Computed values

amorphous In-Ga-Zn oxide (In:Ga:Zn = 2:1:1), Zn atom (neighbours O at 1.95, 2.03 and 2.05 Å; H at 1.65 Å; nearest metal Zn at 2.97 Å; 1.65 Å from the defect) at an O vacancy holding one H (charge +1; as H on metal; the missing O was bonded to 1 In, 1 Ga and 1 Zn; nearest metals Zn at 1.7 Å, In at 2.1 Å, Ga at 2.5 Å, Ga at 3.0 Å and Zn at 3.6 Å) | LAK ΔSCF on r²SCAN geometries (remark: not checked against measurements; a learned potential made the glass; includes a lasting rearrangement of the glass; without the cell's charged background, about 0.2 eV higher per unit of positive charge) | Zn 2p BE shift vs. mean Zn BE of the defect-free film: 0.33 eV
amorphous In-Ga-Zn oxide (In:Ga:Zn = 2:2:1), Zn atom (neighbours O at 1.90, 1.94, 1.97 and 2.01 Å; nearest metal Ga at 2.67 Å; 2.49 Å from the defect) at interstitial H (charge +1; as a hydroxyl; nearest metals Zn at 2.3 Å, Zn at 2.5 Å, In at 2.7 Å, Ga at 2.9 Å and Ga at 3.0 Å) | r²SCAN ΔSCF (remark: not checked against measurements; a learned potential made the glass; includes a lasting rearrangement of the glass; without the cell's charged background, about 0.2 eV higher per unit of positive charge) | Zn 2p BE shift vs. mean Zn BE of the defect-free film: 0.33 eV